DFT results

compound & symmetry & system & functional & remark & result \\
\hline
gaseous MoCp2(OMe)2⁻ & - & quartet, rearranged, anion of: bis(cyclopentadienyl)dimethoxomolybdenum & PBE0-D3(BJ)//ωB97X-D3(BJ) & a ground state's spin is unsure & electronic energy of the doublet relative to the quartet 0.16 eV \\
SiBr$_3$I(ads) on the mixed Mo–Si termination of tetragonal MoSi$_2$(110) & - & - & RPBE//rev-vdW-DF2 & the same calculation in rev-vdW-DF2 missed its lab check on binding energies & harmonic free energy of adsorption at 10 Pa (200 °C) 0.18 eV; harmonic free energy of adsorption at 10 Pa (300 °C) 0.45 eV; harmonic free energy of adsorption at 10 Pa (400 °C) 0.71 eV \\
amorphous Al$_2$O$_3$ with 7.2 F/nm² & - & ligand transfer F* + Si(CH3)4 → CH3* + SiF(CH3)3, which hands CH3 to a top Al atom (originally bonded to 2 O and 2 F), 1.11 nm² cell & HSE06-D3(BJ)//r²SCAN+rVV10 & not checked against measurements; one patch of a glass that a learned potential made; the surface is metastable, as it has a lower form & adsorption energy before reaction (negative if bound) -0.56 eV; reaction energy (from the separated reactants to the adsorbed products, before desorption) -0.18 eV; reaction energy (from the separated reactants to the separated products, in the surface's lowest form found) 0.19 eV \\
tetragonal BaTiO3 & P4mm & Cr on Ba's site & HSE06 & the perfect host is probably unstable at 0 K; less sure for a partly filled d or f shell; the host's gap is unsure; this method missed its lab check & transition level above valence band (+3/+1) 1.32 eV; transition level below conduction band (+3/+1) 2.04 eV; transition level above valence band (+1/0) 2.22 eV; transition level below conduction band (+1/0) 1.14 eV \\
gaseous BaI2⁺ & - & doublet, rearranged, cation of: barium diiodide & ωB97X-D3(BJ) & - & zero-point energy 0.027 eV \\
amorphous SiO$_2$ film surface with an areal OH density of 4.1/nm² & - & reaction Ru(chd)(CO)3 → Ru(chd)(CO)2* + CO (Ru(chd)(CO)3 = tricarbonyl(1,3-cyclohexadiene)ruthenium) at a full inhibitor layer of acetic acid (bound by AcOH + OH* → C2H3O2* + H2O; 3.4 per nm²), less one molecule per cell,, 1.45 nm² cell & optB88-vdW//r²SCAN+rVV10 & not checked against measurements; one patch of a glass that a learned potential made; the slab has a lower form & transition-state energy (relative to the separated reactants) 0.61 eV; activation barrier (from the adsorbed state) 1.47 eV; shift of the transition-state energy by the inhibitor (inhibited less uninhibited surface, each at its best site) 0.02 eV; reaction energy (from the separated reactants to the adsorbed products) 0.47 eV; reaction energy (from the separated reactants to the separated products) 0.67 eV \\
Ti-alloyed polar Pca2₁ ZrO$_2$ with Ti on 6.25% of cation sites & - & stress-free, one quasi-random Zr30Ti2O64 cell, single domain, axis 1 the long one and 3 along the polarization as counted from fluorite & HSE06 & not checked against measurements & elastic constant C44 84 GPa; elastic constant C55 67 GPa; elastic constant C66 111 GPa \\
aqueous-phase scission of the Si-O linkage by H$_3$PO$_4$ in the Si(CH$_3$)(OH)$_2$-OSi(OH)$_3$ cluster representing a low-κ SiCOH dielectric & - & 3 further explicit waters, etchant at 1 mol/L, associative path & PBE0-D3(BJ)/SMD//B3LYP-D4 & this method missed its lab check; the change with temperature is unreliable & log10 of the Eyring rate per bond in s⁻¹ (80 °C, 1 mol/L of etchant) -1.1; log10 of the Eyring rate per bond in s⁻¹ (160 °C, 1 mol/L of etchant) -0.7 \\